{"compound": "a shorted capacitor of wurtzite ZnO (0001) between N-ended TaN(111) electrodes", "system": "8 cation planes thick, rock-salt TaN strained to fit the film, abrupt single-domain model, planes counted from the interface that the polarization points away from", "method": "r2SCAN+rVV10", "remark": "not checked against measurements; an electrode reconstructed", "g(EF) for cation layer 1 [per eV per cation]": 0.0077, "g(EF) for cation layer 2 [per eV per cation]": 0.0067, "g(EF) for cation layer 3 [per eV per cation]": 0.0071, "g(EF) for cation layer 4 [per eV per cation]": 0.0060, "g(EF) for cation layer 5 [per eV per cation]": 0.0041, "g(EF) for cation layer 6 [per eV per cation]": 0.0028}
{"compound": "WZ Al0.67Sc0.33N(0001) between (0001)-oriented zirconium plates with no voltage across them", "system": "8 cation planes thick, ordered alloy with zigzag chains of the rarer cation, hcp Zr strained to fit the film, single domain, planes counted from the interface that the polarization points away from", "method": "r2SCAN+rVV10", "remark": "not checked against measurements; an interface reacted", "g(EF) for cation layer 1 [per eV per cation]": 0.13, "g(EF) for cation layer 2 [per eV per cation]": 0.041, "g(EF) for cation layer 3 [per eV per cation]": 0.0087, "g(EF) for cation layer 4 [per eV per cation]": 0.0019, "g(EF) for cation layer 5 [per eV per cation]": 0.00092, "g(EF) for cation layer 6 [per eV per cation]": 0.0053}
{"compound": "zero-bias MIM junction of FE Hf0.5Zr0.5O2(001) (Pca2_1) with Mo(110) on both sides", "system": "8 cation planes thick, ordered alloy, bcc Mo strained to fit the film, abrupt single-domain model, polarization counted from cubic fluorite, polarized from bottom to top, with one O vacancy between cation planes 4 and 5 from the bottom, on a site that is fourfold in the bulk, one per 79 Å², neutral cell, planes counted from the interface that the polarization points away from", "method": "r2SCAN+rVV10", "remark": "not checked against measurements", "g(EF) for cation layer 1 [per eV per cation]": 0.097, "g(EF) for cation layer 2 [per eV per cation]": 0.0057, "g(EF) for cation layer 3 [per eV per cation]": 0.00043, "g(EF) for cation layer 4 [per eV per cation]": 0.0023, "g(EF) for cation layer 5 [per eV per cation]": 0.0019, "g(EF) for cation layer 6 [per eV per cation]": 0.00073}
{"compound": "ferroelectric orthorhombic (Pca2_1) HfO2(001) sandwiched between short-circuited Si-terminated MoSi2(001) electrodes", "system": "8 cation planes thick, tetragonal MoSi2 strained to fit the film, abrupt single-domain model, polarization counted from cubic fluorite, planes counted from the interface that the polarization points away from", "method": "r2SCAN+rVV10", "remark": "not checked against measurements", "g(EF) for cation layer 1 [per eV per cation]": 0.073, "g(EF) for cation layer 2 [per eV per cation]": 0.0025, "g(EF) for cation layer 3 [per eV per cation]": 0.00018, "g(EF) for cation layer 4 [per eV per cation]": 1.6e-05, "g(EF) for cation layer 5 [per eV per cation]": 3.3e-05, "g(EF) for cation layer 6 [per eV per cation]": 0.00037}
{"compound": "short-circuited capacitor of tetragonal P4mm KNbO3(001) with VN(001) electrodes", "system": "17 cation planes thick, ending in KO, rock-salt VN strained to fit the film, abrupt single-domain model, polarity named as it started, planes counted from the interface that the polarization points away from", "method": "r2SCAN+rVV10", "remark": "not checked against measurements; the film lost most of its polarization as it relaxed", "g(EF) for cation layer 1 [per eV per cation]": 0.034, "g(EF) for cation layer 2 [per eV per cation]": 0.35, "g(EF) for cation layer 3 [per eV per cation]": 0.0048, "g(EF) for cation layer 4 [per eV per cation]": 0.52, "g(EF) for cation layer 5 [per eV per cation]": 0.0069, "g(EF) for cation layer 6 [per eV per cation]": 0.57}
{"compound": "zero-bias MIM junction of FE Hf0.5Zr0.5O2(001) (Pca2_1) with W(110) on both sides", "system": "8 cation planes thick, ordered alloy, at -2% biaxial strain, bcc W strained to fit the film, abrupt single-domain model, polarization counted from cubic fluorite, planes counted from the interface that the polarization points away from", "method": "r2SCAN+rVV10", "remark": "not checked against measurements", "g(EF) for cation layer 1 [per eV per cation]": 0.10, "g(EF) for cation layer 2 [per eV per cation]": 0.0060, "g(EF) for cation layer 3 [per eV per cation]": 0.00031, "g(EF) for cation layer 4 [per eV per cation]": 2e-05, "g(EF) for cation layer 5 [per eV per cation]": 4.2e-05, "g(EF) for cation layer 6 [per eV per cation]": 0.00049}
{"compound": "shorted SrRuO3(001)/BaTiO3(001)/SrRuO3(001) MFM stack (tetragonal P4mm ferroelectric, SrO electrode termination)", "system": "17 cation planes thick, ending in TiO2, cubic perovskite SrRuO3 strained to fit the film, abrupt single-domain model, with Hf in place of all the outermost cations at its top interface, polarized toward the top interface, planes counted from the interface that the polarization points away from", "method": "r2SCAN+rVV10", "remark": "not checked against measurements", "g(EF) for cation layer 1 [per eV per cation]": 0.042, "g(EF) for cation layer 2 [per eV per cation]": 0.0016, "g(EF) for cation layer 3 [per eV per cation]": 0.0015, "g(EF) for cation layer 4 [per eV per cation]": 3.6e-05, "g(EF) for cation layer 5 [per eV per cation]": 7.5e-05, "g(EF) for cation layer 6 [per eV per cation]": 1.4e-06}
{"compound": "a shorted capacitor of tetragonal (P4mm) PbTiO3 (001) between Cr(001) electrodes", "system": "17 cation planes thick, ending in TiO2, bcc Cr strained to fit the film, abrupt single-domain model, planes counted from the interface that the polarization points away from", "method": "r2SCAN+rVV10", "remark": "not checked against measurements", "g(EF) for cation layer 1 [per eV per cation]": 0.23, "g(EF) for cation layer 2 [per eV per cation]": 0.0040, "g(EF) for cation layer 3 [per eV per cation]": 0.0053, "g(EF) for cation layer 4 [per eV per cation]": 0.00014, "g(EF) for cation layer 5 [per eV per cation]": 0.0028, "g(EF) for cation layer 6 [per eV per cation]": 0.00019}
{"compound": "a shorted capacitor of wurtzite AlN (0001) between Si-ended NiSi2(111) electrodes", "system": "8 cation planes thick, fluorite-type NiSi2 strained to fit the film, abrupt single-domain model, planes counted from the interface that the polarization points away from", "method": "r2SCAN+rVV10", "remark": "not checked against measurements; the electrode is strained by up to 5.8%; an electrode reconstructed", "g(EF) for cation layer 1 [per eV per cation]": 0.0018, "g(EF) for cation layer 2 [per eV per cation]": 0.00024, "g(EF) for cation layer 3 [per eV per cation]": 2.4e-05, "g(EF) for cation layer 4 [per eV per cation]": 5.1e-06, "g(EF) for cation layer 5 [per eV per cation]": 2.9e-05, "g(EF) for cation layer 6 [per eV per cation]": 0.00017}
{"compound": "ferroelectric orthorhombic (Pca2_1) ZrO2 (001) film sandwiched between short-circuited NiO2-terminated LaNiO3(001) electrodes", "system": "8 cation planes thick, cubic perovskite LaNiO3 strained to fit the film, abrupt single-domain model, polarization counted from cubic fluorite, planes counted from the interface that the polarization points away from", "method": "r2SCAN+rVV10", "remark": "not checked against measurements; the electrode is strained by up to 5.7%; an electrode reconstructed", "g(EF) for cation layer 1 [per eV per cation]": 0.016, "g(EF) for cation layer 2 [per eV per cation]": 0.0069, "g(EF) for cation layer 3 [per eV per cation]": 0.0042, "g(EF) for cation layer 4 [per eV per cation]": 0.0012, "g(EF) for cation layer 5 [per eV per cation]": 0.00074, "g(EF) for cation layer 6 [per eV per cation]": 0.00054}
{"compound": "shorted KNbO3-based FeCAP (P4mm phase, (001) orientation) with Ag(001) electrodes", "system": "17 cation planes thick, ending in KO, fcc Ag strained to fit the film, abrupt single-domain model, planes counted from the interface that the polarization points away from", "method": "r2SCAN+rVV10", "remark": "not checked against measurements", "g(EF) for cation layer 1 [per eV per cation]": 0.0050, "g(EF) for cation layer 2 [per eV per cation]": 0.0085, "g(EF) for cation layer 3 [per eV per cation]": 0.0012, "g(EF) for cation layer 4 [per eV per cation]": 0.0015, "g(EF) for cation layer 5 [per eV per cation]": 0.00064, "g(EF) for cation layer 6 [per eV per cation]": 0.00031}
{"compound": "zero-bias junction of w-ZnO(0001) with N-terminated NbN(111) on both sides", "system": "8 cation layers thick, NbN (NaCl structure) strained to the film's in-plane lattice, single-domain state, abrupt interfaces, layer 1 on the negative bound-charge side", "method": "r2SCAN+rVV10", "remark": "not checked against measurements; an electrode reconstructed", "g(EF) for cation layer 1 [per eV per cation]": 0.0066, "g(EF) for cation layer 2 [per eV per cation]": 0.0012, "g(EF) for cation layer 3 [per eV per cation]": 0.00054, "g(EF) for cation layer 4 [per eV per cation]": 0.00040, "g(EF) for cation layer 5 [per eV per cation]": 0.00042, "g(EF) for cation layer 6 [per eV per cation]": 0.00077}
{"compound": "zero-bias junction of w-Al0.67Sc0.33N(0001) with N-terminated ZrN(111) on both sides", "system": "ZrN in the rock-salt structure constrained to the film's in-plane cell, ordered alloy 8 cationic layers thick with minority cations along zigzag chains, one domain, sharp interfaces, polarization directed away from the electrode next to the first layer", "method": "r2SCAN+rVV10", "remark": "not checked against measurements; an electrode reconstructed", "g(EF) for cation layer 1 [per eV per cation]": 2.9e-05, "g(EF) for cation layer 2 [per eV per cation]": 2.6e-06, "g(EF) for cation layer 3 [per eV per cation]": 6.3e-07, "g(EF) for cation layer 4 [per eV per cation]": 8e-07, "g(EF) for cation layer 5 [per eV per cation]": 6.4e-06, "g(EF) for cation layer 6 [per eV per cation]": 2.3e-05}
{"compound": "zero-bias MIM junction of FE Hf0.5Zr0.5O2(111) (Pca2_1) with Ru(0001) on both sides", "system": "6 cation planes thick, ordered alloy, at +2% biaxial strain, hcp Ru strained to fit the film, abrupt single-domain model, polarization counted from cubic fluorite, planes counted from the interface that the polarization points away from", "method": "r2SCAN+rVV10", "remark": "not checked against measurements", "g(EF) for cation layer 1 [per eV per cation]": 0.10, "g(EF) for cation layer 2 [per eV per cation]": 0.0065, "g(EF) for cation layer 3 [per eV per cation]": 0.00031, "g(EF) for cation layer 4 [per eV per cation]": 0.00042, "g(EF) for cation layer 5 [per eV per cation]": 0.0074, "g(EF) for cation layer 6 [per eV per cation]": 0.13}
{"compound": "shorted metal-ferroelectric-metal structure of Pca2_1 HfO2(111) with N-terminated MoN(0001) as top and bottom electrodes", "system": "6 cation layers thick, NiAs-type MoN strained to match the film, single domain with abrupt interfaces, polarization relative to cubic fluorite, layers numbered along the polarization direction", "method": "r2SCAN+rVV10", "remark": "not checked against measurements; the electrode is strained by up to 5.9%; an electrode reconstructed", "g(EF) for cation layer 1 [per eV per cation]": 0.026, "g(EF) for cation layer 2 [per eV per cation]": 0.0019, "g(EF) for cation layer 3 [per eV per cation]": 0.00012, "g(EF) for cation layer 4 [per eV per cation]": 1.8e-05, "g(EF) for cation layer 5 [per eV per cation]": 0.00019, "g(EF) for cation layer 6 [per eV per cation]": 0.0042}
{"compound": "a shorted capacitor of polar (Pca21) HfO2 (001) between Pt(111) electrodes", "system": "8 cation planes thick, fcc Pt strained to fit the film, abrupt single-domain model, polarization counted from cubic fluorite, planes counted from the interface that the polarization points away from", "method": "r2SCAN+rVV10", "remark": "not checked against measurements; the electrode is strained by up to 6.2%; an electrode reconstructed", "g(EF) for cation layer 1 [per eV per cation]": 0.047, "g(EF) for cation layer 2 [per eV per cation]": 0.0030, "g(EF) for cation layer 3 [per eV per cation]": 0.00023, "g(EF) for cation layer 4 [per eV per cation]": 1.9e-05, "g(EF) for cation layer 5 [per eV per cation]": 3.5e-05, "g(EF) for cation layer 6 [per eV per cation]": 0.00039}
{"compound": "shorted PbTiO3-based FeCAP (P4mm phase, (001) orientation) with Pt(001) electrodes", "system": "17 cation planes thick, ending in PbO, fcc Pt strained to fit the film, abrupt single-domain model, with Sr in place of all the outermost cations at its top interface, polarized toward the top interface, planes counted from the interface that the polarization points away from", "method": "r2SCAN+rVV10", "remark": "not checked against measurements", "g(EF) for cation layer 1 [per eV per cation]": 0.12, "g(EF) for cation layer 2 [per eV per cation]": 0.043, "g(EF) for cation layer 3 [per eV per cation]": 0.0053, "g(EF) for cation layer 4 [per eV per cation]": 0.0027, "g(EF) for cation layer 5 [per eV per cation]": 0.00014, "g(EF) for cation layer 6 [per eV per cation]": 0.00016}
{"compound": "a shorted capacitor of tetragonal (P4mm) KNbO3 (001) between MoO2-ended SrMoO3(001) electrodes", "system": "17 cation planes thick, ending in KO, cubic perovskite SrMoO3 strained to fit the film, abrupt single-domain model, planes counted from the interface that the polarization points away from", "method": "r2SCAN+rVV10", "remark": "not checked against measurements", "g(EF) for cation layer 1 [per eV per cation]": 0.0094, "g(EF) for cation layer 2 [per eV per cation]": 0.12, "g(EF) for cation layer 3 [per eV per cation]": 0.0017, "g(EF) for cation layer 4 [per eV per cation]": 0.022, "g(EF) for cation layer 5 [per eV per cation]": 0.00031, "g(EF) for cation layer 6 [per eV per cation]": 0.010}
{"compound": "shorted BaTiO3-based FeCAP (P4mm phase, (001) orientation) with Pd(001) electrodes", "system": "16 cation planes thick, ending in TiO2 below and BaO above, fcc Pd strained to fit the film, abrupt single-domain model, polarized toward the top interface, planes counted from the interface that the polarization points away from", "method": "r2SCAN+rVV10", "remark": "not checked against measurements", "g(EF) for cation layer 1 [per eV per cation]": 0.097, "g(EF) for cation layer 2 [per eV per cation]": 0.010, "g(EF) for cation layer 3 [per eV per cation]": 0.0055, "g(EF) for cation layer 4 [per eV per cation]": 0.00022, "g(EF) for cation layer 5 [per eV per cation]": 0.00017, "g(EF) for cation layer 6 [per eV per cation]": 3.6e-06}
{"compound": "a shorted capacitor of wurtzite Al0.67Sc0.33N (0001) between C-ended TaC(111) electrodes", "system": "8 cation planes thick, ordered alloy with zigzag chains of the rarer cation, rock-salt TaC strained to fit the film, abrupt single-domain model, planes counted from the interface that the polarization points away from", "method": "r2SCAN+rVV10", "remark": "not checked against measurements", "g(EF) for cation layer 1 [per eV per cation]": 0.037, "g(EF) for cation layer 2 [per eV per cation]": 0.0016, "g(EF) for cation layer 3 [per eV per cation]": 0.00023, "g(EF) for cation layer 4 [per eV per cation]": 2.6e-05, "g(EF) for cation layer 5 [per eV per cation]": 3e-05, "g(EF) for cation layer 6 [per eV per cation]": 0.00011}
{"compound": "shorted metal-ferroelectric-metal structure of Pca2_1 Hf0.5Zr0.5O2(001) with Ta-terminated TaN(111) as top and bottom electrodes", "system": "8 cation planes thick, ordered alloy, rock-salt TaN strained to fit the film, abrupt single-domain model, polarization counted from cubic fluorite, polarized from bottom to top, with one O vacancy in the outermost layer at the bottom interface, one per 79 Å², neutral cell, planes counted from the interface that the polarization points away from", "method": "r2SCAN+rVV10", "remark": "not checked against measurements; an electrode reconstructed", "g(EF) for cation layer 1 [per eV per cation]": 0.18, "g(EF) for cation layer 2 [per eV per cation]": 0.0063, "g(EF) for cation layer 3 [per eV per cation]": 0.00073, "g(EF) for cation layer 4 [per eV per cation]": 8.1e-05, "g(EF) for cation layer 5 [per eV per cation]": 6.2e-05, "g(EF) for cation layer 6 [per eV per cation]": 0.00078}
{"compound": "shorted KNbO3-based FeCAP (P4mm phase, (001) orientation) with Al(001) electrodes", "system": "16 cation planes thick, ending in NbO2 below and KO above, fcc Al strained to fit the film, abrupt single-domain model, polarized away from the top interface, planes counted from the interface that the polarization points away from", "method": "r2SCAN+rVV10", "remark": "not checked against measurements; an electrode reconstructed", "g(EF) for cation layer 1 [per eV per cation]": 0.017, "g(EF) for cation layer 2 [per eV per cation]": 0.021, "g(EF) for cation layer 3 [per eV per cation]": 0.00026, "g(EF) for cation layer 4 [per eV per cation]": 0.0062, "g(EF) for cation layer 5 [per eV per cation]": 0.00021, "g(EF) for cation layer 6 [per eV per cation]": 0.020}
{"compound": "shorted metal-ferroelectric-metal structure of Pca2_1 Hf0.5Zr0.5O2(001) with Ti-terminated TiN(111) as top and bottom electrodes", "system": "4 cation planes thick, ordered alloy, rock-salt TiN strained to fit the film, abrupt single-domain model, polarization counted from cubic fluorite, polarity named as it started, planes counted from the interface that the polarization points away from", "method": "r2SCAN+rVV10", "remark": "not checked against measurements; the film didn't stay uniform, so its phase and any polarization are only the starting ones", "g(EF) for cation layer 1 [per eV per cation]": 0.24, "g(EF) for cation layer 2 [per eV per cation]": 0.025, "g(EF) for cation layer 3 [per eV per cation]": 0.045, "g(EF) for cation layer 4 [per eV per cation]": 0.29}
{"compound": "shorted GaN thin-film capacitor (wurtzite structure, (0001) orientation) with WN(0001) electrodes terminated by tungsten", "system": "8 cation planes thick, NiAs-type WN strained to fit the film, single domain, planes counted from the interface that the polarization points away from", "method": "r2SCAN+rVV10", "remark": "not checked against measurements; an interface reacted", "g(EF) for cation layer 1 [per eV per cation]": 0.033, "g(EF) for cation layer 2 [per eV per cation]": 0.0041, "g(EF) for cation layer 3 [per eV per cation]": 0.00084, "g(EF) for cation layer 4 [per eV per cation]": 0.00023, "g(EF) for cation layer 5 [per eV per cation]": 0.00049, "g(EF) for cation layer 6 [per eV per cation]": 0.0027}